First-principles data

r²SCAN-D4/SMD//B3LYP-D4 predicts that the reaction of NH2OH, via its O atom, with the SiO2 cluster model SiF3-OSiH3 that breaks the Si–O bond in aqueous solution (3 added explicit waters, c(etchant) = 1 mol/L, along the associative path) (remark: this method missed its lab check; in ωB97M-V/SMD it lies below a neighboring minimum, so is no barrier from that side) has a G(TS4) − G(separated reactants) at 25 °C (TS4 involving 2 H transfers) of 1.6 kJ mol⁻¹ and a free energy of the fifth transition state (hydrogen transfer) with respect to the isolated reactants at 25 °C of 1.8 kJ mol⁻¹.
r²SCAN-D4/SMD//B3LYP-D4 gives the wet-etch reaction in which aqueous HF2⁻ breaks the Si-Si bond of silicon modeled as a Si(SiH3)F2-SiH3 cluster (4 added explicit waters, c(etchant) = 1 mol/L, along the associative path) (remark: this method missed its lab check; in ωB97M-V/SMD it lies below a neighboring minimum, so is no barrier from that side) a G(TS4) − G(separated reactants) at 25 °C (TS4 involving 2 H transfers) of 13.3 kJ mol⁻¹.
r²SCAN-D4/SMD//B3LYP-D4 predicts that the aqueous cleavage of the B-O bond of B(OH)2-OSi(OH)3 (a cluster model of borosilicate glass) by HF (1 further explicit water, etchant at 1 mol/L, associative path) (remark: this method missed its lab check; in ωB97M-V/SMD it lies below a neighboring minimum, so is no barrier from that side) has a Gibbs free energy of the fourth transition state (B-O bond cleavage) relative to the separated reactants at 25 °C of 35.1 kJ mol⁻¹.
DLPNO-CCSD(T)/CBS//B3LYP-D4 plus ωB97M-V/SMD solvation predicts that the aqueous cleavage of the Si-H bond of SiH(NH2)2-H (a cluster model of hydrogen-rich nitride or polysilazane) by water (extra explicit H2O: 3, medium: pure water, mechanism: associative) (remark: this method missed its lab check) has a Gibbs energy of the fourth transition state relative to the separated reactants (Si-O forms and 2 H transfers, 25 °C) of 47.8 kJ/mol, a Gibbs free energy of the fourth intermediate (adduct) relative to the separated reactants at 25 °C of -27.5 kJ mol⁻¹, a free-energy difference at 25 °C (fifth transition state, with Si–H cleavage, minus separated reactants) of 45.4 kJ mol⁻¹, a Gibbs energy of the fifth intermediate relative to the separated reactants (with the bond broken and a new group on the center, 25 °C) of 10.3 kJ/mol, a free energy of the sixth TS referenced to infinitely separated reactants (H transfer) at 25 °C of 12.7 kJ mol⁻¹ and a Gibbs free energy of the product complex relative to the separated reactants at 25 °C of -99.4 kJ mol⁻¹.
PBE0-D3(BJ)/SMD//B3LYP-D4 gives the wet-etch step in which aqueous HF2⁻ breaks the Si-Ge bond of the SiGe cluster model SiF3-Ge(GeH3)3 (3 added explicit waters, c(etchant) = 1 mol/L, along the associative path) (remark: this method missed its lab check; in ωB97M-V/SMD it lies below a neighboring minimum, so is no barrier from that side) a TS4 Gibbs energy ΔG referenced to the separate reactants at 25 °C (transfer of hydrogen) of -13.6 kJ mol⁻¹.
r²SCAN-D4/SMD//B3LYP-D4 predicts that the aqueous cleavage of the Zr-N bond of Zr(OH)3-NHZr(OH)3 (a cluster model of the oxidised surface of a nitride of Zr) by H2O2 (keeping its O-O bond) (3 further explicit waters, etchant at 1 mol/L, a path on which the metal first binds the new group) (remark: this method missed its lab check; includes the metal's uptake of water; the metal may hold too few waters; forms with a further bridge, which can be much lower, were left out) has a free energy of the fourth transition state (Zr–N bond breaking with hydrogen transfer) with respect to the isolated reactants at 25 °C of -123.3 kJ mol⁻¹.
ωB97M-V/SMD//B3LYP-D4 gives aqueous-phase scission of the Si-N linkage of the cluster Si(NH2)2(OH)-NHSiH3 (model for silicon nitride) by NH2OH, with O as the attacking atom (3 added explicit waters, c(etchant) = 1 mol/L, along the associative path) (remark: this method missed its lab check; no saddle was found, so a constrained structure stands in for it) a free energy of the fourth transition state (Si–N bond breaking with hydrogen transfer) with respect to the isolated reactants at 25 °C of 51.0 kJ mol⁻¹.
LC-ωPBE-D3(BJ)/SMD//B3LYP-D4 predicts that Si–O scission in SiO2 by F⁻(aq) with NH4⁺(aq) (cluster model: Si(OH)F2-OSi(OH)3) (associative route in 1 M pre-associated etchant with 3 extra explicit solvent waters) (remark: this method missed its lab check; in ωB97M-V/SMD it lies below a neighboring minimum, so is no barrier from that side) has a Gibbs free energy of the fourth transition state (Si-O bond cleavage) relative to the separated reactants at 25 °C of 34.0 kJ mol⁻¹.
PBE0-D3(BJ)/SMD//B3LYP-D4 gives the wet-etch step in which aqueous H2F3⁻ breaks the Si-N bond of the SiCN cluster model Si(CH3)2(NH2)-NHSiH3 (3 added explicit waters, c(etchant) = 1 mol/L, along the associative path) (remark: this method missed its lab check; in ωB97M-V/SMD it lies below a neighboring minimum, so is no barrier from that side) a Gibbs free energy of the fourth transition state (Si-N bond cleavage) relative to the separated reactants at 25 °C of -3.7 kJ mol⁻¹.
ωB97M-V/C-PCM//B3LYP-D4 gives the SiF3-OAl(OH)3⁻ Si-O bond cleaved by HF in water (cluster model of Al silicate) (3 added explicit waters, c(etchant) = 1 mol/L, along the associative path) (remark: this method missed its lab check; in ωB97M-V/SMD it lies below a neighboring minimum, so is no barrier from that side; includes the metal's uptake of water; the metal may hold too few waters; forms with a further bridge, which can be much lower, were left out) a TS4 Gibbs energy ΔG referenced to the separate reactants at 25 °C (transfer of hydrogen) of -12.8 kJ mol⁻¹.
r²SCAN-D4/SMD//B3LYP-D4 gives the wet-etch step in which aqueous OH⁻ breaks the Si-Ge bond of the SiGe cluster model SiF3-Ge(SiH3)3 (3 added explicit waters, c(etchant) = 1 mol/L, along the associative path) (remark: this method missed its lab check; in ωB97M-V/SMD it lies below a neighboring minimum, so is no barrier from that side) a TS4 Gibbs energy ΔG referenced to the separate reactants at 25 °C (transfer of hydrogen) of -74.1 kJ mol⁻¹ and a free energy of the fifth transition state (hydrogen transfer) with respect to the isolated reactants at 25 °C of -76.8 kJ mol⁻¹.
LC-ωPBE-D3(BJ)/SMD//B3LYP-D4 gives the aqueous cleavage of the Nb-O bond of NbO(OH)2-ONbO(OH)2 (a cluster model of Nb2O5) by H2O2 (keeping its O-O bond) (3 further explicit waters, etchant at 1 mol/L, a path on which the metal first binds the new group) (remark: this method missed its lab check; no saddle was found, so a constrained structure stands in for it; includes the metal's uptake of water; the metal may hold too few waters; forms with a further bridge, which can be much lower, were left out) a Gibbs free energy of the fourth transition state (Nb-O bond cleavage) relative to the separated reactants at 25 °C of -11.9 kJ mol⁻¹.
ωB97M-V/SMD//B3LYP-D4 gives the wet-etch reaction in which aqueous NH2O⁻ breaks the Si-Si bond of silicon modeled as a SiF3-SiH3 cluster (3 added explicit waters, c(etchant) = 1 mol/L, along the associative path) (remark: this method missed its lab check) a Gibbs free energy of TS4 (Si–O bond formation) relative to the separated reactants at 25 °C of -49.4 kJ mol⁻¹, a Gibbs free energy of the fourth intermediate (adduct) relative to the separated reactants at 25 °C of -64.8 kJ mol⁻¹, a Gibbs energy of the fifth transition state relative to the separated reactants (Si-Si breaks, 25 °C) of -38.6 kJ/mol, a Gibbs energy of the fifth intermediate relative to the separated reactants (with the bond broken and a new group on the center, 25 °C) of -60.5 kJ/mol, a free energy of the sixth TS referenced to infinitely separated reactants (H transfer) at 25 °C of -58.4 kJ mol⁻¹ and a Gibbs free energy of the product complex relative to the separated reactants at 25 °C of -178.7 kJ mol⁻¹.
LC-ωPBE-D3(BJ)/SMD//B3LYP-D4 predicts that the aqueous cleavage of the Si-N bond of SiF3-NHSi(NH2)3 (a cluster model of silicon nitride) by acid hydrolysis with H3O⁺ (3 further explicit waters, etchant at 1 mol/L, associative path) (remark: this method missed its lab check) has a Gibbs free energy of the fourth transition state (Si-N bond cleavage) relative to the separated reactants at 25 °C of -24.3 kJ mol⁻¹ and a Gibbs free energy of the product complex relative to the separated reactants at 25 °C of -68.2 kJ mol⁻¹.
ωB97M-V/C-PCM//B3LYP-D4 predicts that the attack of H3PO4(aq) that breaks the Si–N bond of Si(NH2)2(OH)-NHSiH3 (a cluster representing silicon nitride) (4 added explicit waters, c(etchant) = 1 mol/L, along the associative path) (remark: this method missed its lab check; in ωB97M-V/SMD it lies below a neighboring minimum, so is no barrier from that side) has a TS4 Gibbs energy ΔG referenced to the separate reactants at 25 °C (transfer of hydrogen) of -31.3 kJ mol⁻¹.
PBE0-D3(BJ)/SMD//B3LYP-D4 gives aqueous cleavage of the Si-O bond in Si(OH)2F-OH by H2O with help from H3PO4 (3 added explicit waters, c(etchant) = 1 mol/L, along the associative path) (remark: this method missed its lab check) a Gibbs free energy of the fourth transition state (Si-O bond cleavage) relative to the separated reactants at 25 °C of 51.7 kJ mol⁻¹ and a Gibbs free energy of the product complex relative to the separated reactants at 25 °C of 8.8 kJ mol⁻¹.
PBE0-D3(BJ)/SMD//B3LYP-D4 gives the wet-etch step in which aqueous HF2⁻ breaks the Si-Ge bond of the SiGe cluster model SiH2(GeH3)-GeH3 (6 added explicit waters, c(etchant) = 1 mol/L, along the associative path) (remark: this method missed its lab check; in ωB97M-V/SMD it lies below a neighboring minimum, so is no barrier from that side) a TS4 Gibbs energy ΔG referenced to the separate reactants at 25 °C (transfer of hydrogen) of 75.2 kJ mol⁻¹.
LC-ωPBE-D3(BJ)/SMD//B3LYP-D4 gives the aqueous cleavage of the Si-N bond of SiF3-N(SiH3)2 (a cluster model of silicon nitride) by HF (4 further explicit waters, etchant at 1 mol/L, associative path) (remark: this method missed its lab check) a Gibbs free energy of the fourth transition state (Si-N bond cleavage) relative to the separated reactants at 25 °C of -14.6 kJ mol⁻¹ and a Gibbs free energy of the product complex relative to the separated reactants at 25 °C of -27.5 kJ mol⁻¹.